According to PBEsol, cubic Pt-Cu-Al compound PtCu2Al (Fm-3m) has a formation energy per atom of -0.36 eV/atom.